Calculated properties

Zr4PdAg (P4/mmm)
functional: HISS
DOS within ~0.2 eV of EF: 0.394 states/eV per atom